transition-state theory on r²SCAN+rVV10 gives tricarbonyl(trimethylenemethane)ruthenium adsorbed on a full inhibitor layer of 3-hexyne (bound by hexyne + H* → C6H11*; 2.7 per nm²), less one molecule per cell, on W native oxide, modeled as a-WO$_{3}$ with 4.1 OH/nm² (1.46 nm² of surface per supercell) (remark: not checked against measurements; one patch of a glass that a learned potential made; with estimated vibrations) an Arrhenius activation energy of molecular desorption at 250 °C of 0.61 eV, a log10 of the prefactor of molecular desorption in s⁻¹ at 250 °C of 17.6, a common logarithm of k$_{des}$ in s⁻¹ for the molecularly adsorbed species leaving intact at 150 °C of 10.2, a common logarithm of k$_{des}$ in s⁻¹ for the molecularly adsorbed species leaving intact at 250 °C of 11.7 and a common logarithm of k$_{des}$ in s⁻¹ for the molecularly adsorbed species leaving intact at 350 °C of 12.6.
transition-state theory on HSE06-D3(BJ)//r²SCAN+rVV10 predicts that methoxo(methyl)bis(methylcyclopentadienyl)hafnium adsorbed on a-Al$_{2}$O$_{3}$ with 7.2 F/nm² (2.22 nm² of surface per supercell) (remark: not checked against measurements; one patch of a glass that a learned potential made; the slab has a lower form) has an Arrhenius activation energy of molecular desorption at 250 °C of 2.17 eV, a common logarithm of k$_{des}$ in s⁻¹ for the molecularly adsorbed species leaving intact at 150 °C of -5.2, a common logarithm of k$_{des}$ in s⁻¹ for the molecularly adsorbed species leaving intact at 250 °C of -0.3, a common logarithm of k$_{des}$ in s⁻¹ for the molecularly adsorbed species leaving intact at 350 °C of 3.1 and a common logarithm of k$_{des}$ in s⁻¹ for the molecularly adsorbed species leaving intact at 450 °C of 5.5.
transition-state theory on rev-vdW-DF2//r²SCAN+rVV10 gives bis(ethylcyclopentadienyl)ruthenium adsorbed on a full inhibitor layer of butylphosphonic acid (bound by BuPO3H2 + OH* → PC4H10O3* + H2O; 3.8 per nm²) on OH-terminated disordered RuO$_{2}$ layer on Ru(0001) at 3.8 OH/nm², modelling native ruthenium oxide (1.57 nm² of surface per supercell) (remark: not checked against measurements; its electronic state is in doubt; one patch of a glass that a learned potential made; with estimated vibrations) an Arrhenius activation energy of molecular desorption at 250 °C of 0.63 eV, a common logarithm of k$_{des}$ in s⁻¹ for the molecularly adsorbed species leaving intact at 150 °C of 10.7, a common logarithm of k$_{des}$ in s⁻¹ for the molecularly adsorbed species leaving intact at 250 °C of 12.2 and a common logarithm of k$_{des}$ in s⁻¹ for the molecularly adsorbed species leaving intact at 350 °C of 13.1.
transition-state theory on optB88-vdW//r²SCAN+rVV10 predicts that MoO2Cl2 adsorbed on a full inhibitor layer of bis(dimethylamino)dimethylsilane (bound by SiMe2(NMe2)2 + H* → SiC4H12N* + C2H7N; 2.0 per nm²) on model native oxide of Mo: a-MoO$_{3}$, 4.1 OH nm⁻² (1.46 nm² of surface per supercell) (remark: not checked against measurements; one patch of a glass that a learned potential made; with estimated vibrations) has an Arrhenius activation energy of molecular desorption at 400 °C of 0.72 eV, a common logarithm of k$_{des}$ in s⁻¹ for the molecularly adsorbed species leaving intact at 250 °C of 11.1 and a common logarithm of k$_{des}$ in s⁻¹ for the molecularly adsorbed species leaving intact at 400 °C of 12.7.
transition-state theory on optB88-vdW//r²SCAN+rVV10 predicts that tetrakis(dimethylamido)hafnium adsorbed on a full inhibitor layer of HCOOH (bound by HCOOH + OH* → CHO2* + H2O; 6.7 per nm²), less one molecule per cell, on amorphous HfO$_{2}$ with 6.7 OH/nm² (1.19 nm² of surface per supercell) (remark: not checked against measurements; one patch of a glass that a learned potential made; with estimated vibrations) has an Arrhenius activation energy of molecular desorption at 250 °C of 1.29 eV, a common logarithm of k$_{des}$ in s⁻¹ for the molecularly adsorbed species leaving intact at 150 °C of 8.4 and a common logarithm of k$_{des}$ in s⁻¹ for the molecularly adsorbed species leaving intact at 250 °C of 11.3.
transition-state theory on rev-vdW-DF2//r²SCAN+rVV10 gives tetrakis(dimethylamido)hafnium adsorbed on a full inhibitor layer of benzenethiol (bound by PhSH → C6H5S* + ½ H2; 2.0 per nm²), less one molecule per cell, on bare W(110) (1.48 nm² cell) (remark: not checked against measurements; with estimated vibrations) an Arrhenius activation energy of molecular desorption at 250 °C of 1.92 eV, a common logarithm of k$_{des}$ in s⁻¹ for the molecularly adsorbed species leaving intact at 150 °C of 0.7, a common logarithm of k$_{des}$ in s⁻¹ for the molecularly adsorbed species leaving intact at 250 °C of 5.1 and a common logarithm of k$_{des}$ in s⁻¹ for the molecularly adsorbed species leaving intact at 350 °C of 8.1.
transition-state theory on HSE06-D3(BJ)//r²SCAN+rVV10 predicts that H2 adsorbed on β-Si3N4(0001) with 6.0 OH and 6.0 NH per nm², carrying the product of O-H* + Mo(C6H6)2 → O-Mo(C6H6)(C6H6·H)* (1.50 nm² cell) (remark: not checked against measurements; the slab has a lower form) has an Arrhenius activation energy of molecular desorption at 250 °C of 0.01 eV, a common logarithm of k$_{des}$ in s⁻¹ for the molecularly adsorbed species leaving intact at 150 °C of 12.7, a common logarithm of k$_{des}$ in s⁻¹ for the molecularly adsorbed species leaving intact at 250 °C of 12.7, a common logarithm of k$_{des}$ in s⁻¹ for the molecularly adsorbed species leaving intact at 350 °C of 12.7 and a common logarithm of k$_{des}$ in s⁻¹ for the molecularly adsorbed species leaving intact at 450 °C of 12.7.
transition-state theory on optB88-vdW//r²SCAN+rVV10 gives (cyclopentadienyl)tris(dimethylamido)hafnium adsorbed on hydroxylated α-cristobalite SiO$_{2}$(101) (4.9 single silanols/nm²) (1.63 nm² of surface per supercell) (remark: not checked against measurements) an Arrhenius activation energy of molecular desorption at 250 °C of 1.20 eV, a common logarithm of k$_{des}$ in s⁻¹ for the molecularly adsorbed species leaving intact at 150 °C of 5.4, a common logarithm of k$_{des}$ in s⁻¹ for the molecularly adsorbed species leaving intact at 250 °C of 8.2, a common logarithm of k$_{des}$ in s⁻¹ for the molecularly adsorbed species leaving intact at 350 °C of 10.0 and a common logarithm of k$_{des}$ in s⁻¹ for the molecularly adsorbed species leaving intact at 450 °C of 11.3.